First-principles data

| Formula | Symmetry | Theory | Result |
|---|---|---|---|
| C13H24N2O | P2/c | r²SCAN+rVV10 shifted to the HSE06 gap | refractive index n for 589 nm light polarised at 36° to the c axis 1.58; index of refraction for b-polarized light (589 nm) 1.66; refractive index n at 29° from [100] (λ = 589 nm) 1.66 |
| BaLu2Te4 | Pnma | r²SCAN+rVV10 | NN Lu–Te separation 2.98 Å; NN Ba–Te separation 3.50 Å |
| Ca3NiPt8 | R-3m | r²SCAN | absorption cross section per particle volume (C_abs/V) for a small sphere immersed in water, 400 to 700 nm 19 μm²/μm³; absorption cross section per particle volume (C_abs/V) for a small sphere immersed in water, 700 to 1350 nm 4.0 μm²/μm³ |
| Ag3ZnGa6 | P-3m1 | r²SCAN | mean net atomic charge of Ag from Bader analysis -0.16 e; mean net atomic charge of Zn from Bader analysis 0.10 e; mean net atomic charge of Ga from Bader analysis 0.06 e |
| NiAmAtO6 | P312 | r²SCAN+U | 6p orbital population per At atom (occupied states) 1.9; EF-referenced center of mass of the occupied At 6p partial DOS -6.18 eV; 2p orbital population per O atom (occupied states) 4.8; EF-referenced center of mass of the occupied O 2p partial DOS -3.06 eV |
| Ba6PdSe5 | C2/m | r²SCAN+rVV10 | stiffness matrix element C46 10.7 GPa |
| DyPd2In | Fm-3m | r²SCAN | Dy 5d partial density of states at the Fermi level per eV per Dy atom 0.61; Pd 4d partial density of states at the Fermi level per eV per Pd atom 0.23; In 5s partial density of states at the Fermi level per eV per In atom 0.046; In 5p partial density of states at the Fermi level per eV per In atom 0.61 |
| Cs2ZnPdCl6 | I4/mmm | r²SCAN+rVV10 | average electron effective mass 1.80 m₀ |
| MgRh6Zn5 | Immm | r²SCAN | average Bader volume of Mg 4.9 Å^3; average Bader volume of Rh 17.3 Å^3; average Bader volume of Zn 10.7 Å^3 |
| 6H-BaCrO3 | - | r²SCAN+U | elastic shear modulus 79.2 GPa; elastic modulus (E) 202 GPa; Poisson's ratio 0.27; theoretical density 6.27 g/cm^3; inverse volume compressibility 149 GPa; elastic anisotropy (universal index) 0.25 |
| SrMg6Sn2 | P4/mmm | r²SCAN | Vzz at the Sr nucleus 1.33 ×10²¹ V/m²; asymmetry parameter of the electric field gradient at Sr 0.00; Sr NQCC (absolute value) 9.79 MHz; Sr NQR frequency ν_NQR (highest line) 1.63 MHz; Vzz at the Sn nucleus 16.3 ×10²¹ V/m²; asymmetry parameter of the electric field gradient at Sn 0.00 |
| NH4V3O8 | P21/m | r²SCAN+rVV10 | average Bader volume of N 14.9 Å^3; average Bader volume of H 2.7 Å^3; average Bader volume of V 6.7 Å^3; average Bader volume of O 14.4 Å^3 |